Calculated properties

compound & symmetry & system & functional & result \\
\hline
hcp silver & P6$_3$/mmc & uniaxial strain ε = +1% along [0001] & GGA-PBE & D(E) averaged from about 0.2 eV below to about 0.2 eV above E$_F$ 0.294 states/eV per atom; strain energy 0.639 meV atom⁻¹; σ (uniaxial, tension positive) 1.113 GPa \\
Ga$_5$P$_2$Bi$_3$ & Imm2 & - & r²SCAN & D(E) averaged from about 0.2 eV below to about 0.2 eV above E$_F$ 0.057 states/eV per atom \\
ordered Hf$_{0.5}$Zr$_{0.5}$N & P4/mmm & biaxial ε$_∥$ = +1%, (001) plane & GGA-PBEsol & D(E) averaged from about 0.2 eV below to about 0.2 eV above E$_F$ 0.305 states/eV per atom; mean magnitude of the group velocity on the Fermi surface 10.35 10⁵ m/s; strain energy 4.976 meV atom⁻¹; direction-averaged in-plane stress σ$_{ip}$ (positive for tension) 6.567 GPa \\
Hf$_2$Zr$_2$CN$_2$ & R3m & - & rSCAN & D(E) averaged from about 0.2 eV below to about 0.2 eV above E$_F$ 0.429 states/eV per atom \\
FeCoB$_2$ & Pmc2$_1$ & - & GGA-PBE & D(E) averaged from about 0.2 eV below to about 0.2 eV above E$_F$ 0.549 states/eV per atom; spin polarization ratio near the Fermi energy -60.79 %; maximum local spin moment 1.133 μ_B \\
Ni$_2$AuSn & Fm$\bar{3}$m & - & PW91 & D(E) averaged from about 0.2 eV below to about 0.2 eV above E$_F$ 0.518 states/eV per atom; mean magnitude of the group velocity on the Fermi surface 6.816 10⁵ m/s \\
TaPtTe4 & C2/m & - & rev-vdW-DF2 & D(E) averaged from about 0.2 eV below to about 0.2 eV above E$_F$ 0.612 states/eV per atom \\
Ta2GeTe & Imm2 & +1.5% biaxial strain in the (010) plane & GGA-PBE & D(E) averaged from about 0.2 eV below to about 0.2 eV above E$_F$ 0.248 states/eV per atom; mean magnitude of the group velocity on the Fermi surface 3.850 10⁵ m/s; strain energy 5.924 meV atom⁻¹; direction-averaged in-plane stress σ$_{ip}$ (positive for tension) 3.105 GPa \\
TiMoSe$_2$Te$_2$ & P$\bar{6}$m2 & using the WMoSe$_2$Te$_2$ cell parameters & optB88-vdW & D(E) averaged from about 0.2 eV below to about 0.2 eV above E$_F$ 0.401 states/eV per atom \\
KLaZrNbO$_6$ & F$\bar{4}$3m & at a pressure of 5 GPa & GGA-PBEsol & D(E) averaged from about 0.2 eV below to about 0.2 eV above E$_F$ 0.233 states/eV per atom \\
Ag$_2$Cu$_3$NiSn$_2$ & Pm & - & GGA-PBE & D(E) averaged from about 0.2 eV below to about 0.2 eV above E$_F$ 0.342 states/eV per atom \\
Ag$_4$CuAl$_5$ & P$\bar{6}$m2 & uniaxial strain ε = -2.25% along [0001] & GGA-PBEsol & D(E) averaged from about 0.2 eV below to about 0.2 eV above E$_F$ 0.271 states/eV per atom; σ (uniaxial, tension positive) -3.835 GPa \\